Simulation summary

According to HSE06, a P_Si center in 21R-SiC (space group R3m) (site at 0 0 0.62, multiplicity 3, Wyckoff letter a) has an E(+/0) - E_VBM of 2.67 eV and a donor ionization energy (+/0) of 0.07 eV. When SiC (4H, P63mc) is measured, the defect level below the conduction band is 93 meV, or 0.093 eV (for P, donor, deeper of two levels). When SiC (phase not stated) is measured, the defect level below the conduction band is 120 meV (for P, donor, cubic site). According to DD-RSH-CAM, Br on Te's site in Ba2Ge2Te5 (space group Pna21) (site 4a at 0.08 0.7 0.55) (remark: further charges may be stable) has an E(+/-) - E_VBM of 1.23 eV and an E_CBM - E(+/-) of 0.26 eV. According to HSE06, a v_S center in CsKZrS3 (space group C2/c) (4e site (0, 0.79, 0.25)) (remark: further charges may be stable) has an E(2+/+) - E_VBM of 1.84 eV, an E_CBM - E(2+/+) of 1.16 eV, an E(+/0) - E_VBM of 2.48 eV and a donor ionization energy (+/0) of 0.52 eV. At the r2SCAN level, Au on Si's site next to interstitial Li in diamond cubic Si (space group Fd-3m) shows an E(+/0) - E_VBM of 0.11 eV, an acceptor ionization energy (0/-) of 0.55 eV and an E(-/2-) - E_VBM of 0.90 eV. At the HSE06 level, O on As's site in In4As3P (space group P-43m) shows an E(+/0) - E_VBM of 0.65 eV and a donor ionization energy (+/0) of 0.00 eV. According to PBE0, W on In's site next to Zn on Ga's site in InGaZnO4 (space group P2/m) (an ordered alloy) has an E(2+/+) - E_VBM of 2.73 eV and an E(+/0) - E_VBM of 3.28 eV. According to r2SCAN with HSE06 band edges, a v_Ca center in Ca4MgSi2N6 (space group Fddd) (on the 16g position, fractional coordinates 0.12, 0.12, 0.47) (remark: further charges may be stable) has an E(-/2-) - E_VBM of 0.60 eV and an E_CBM - E(-/2-) of 3.04 eV. According to HSE06, Hf on Tb's site in TbPO4 (space group I41/amd) (remark: 4f levels left out) has an E(+/0) - E_VBM of 5.80 eV, a donor ionization energy (+/0) of 2.08 eV, an acceptor ionization energy (0/-) of 7.45 eV and an E_CBM - E(0/-) of 0.43 eV. According to r2SCAN with HSE06 band edges, B on Ge's site in SrCa3Ge2 (space group Pmc21) (site 2a at 0 0.36 0.76) has an E(+/0) - E_VBM of 0.04 eV, a donor ionization energy (+/0) of 0.77 eV, an acceptor ionization energy (0/-) of 0.49 eV and an E_CBM - E(0/-) of 0.33 eV. At the r2SCAN with HSE06 band edges level, an As_Se center in RhPSe (space group P213) shows an acceptor ionization energy (0/-) of 0.01 eV and an E_CBM - E(0/-) of 1.84 eV. At the r2SCAN with HSE06 band edges level, a S_O center in Y6SeO12 (space group R-3) (at (0.04, 0.18, 0.89), Wyckoff 18f) (remark: further charges may be stable) shows an E(3+/2+) - E_VBM of 0.48 eV, an E_CBM - E(3+/2+) of 3.44 eV, an E(2+/0) - E_VBM of 1.51 eV and an E_CBM - E(2+/0) of 2.40 eV. At the HSE06 level, a H_i center in KNa2BO3 (space group Pmmn) shows an E(+/-) - E_VBM of 3.09 eV and an E_CBM - E(+/-) of 1.58 eV.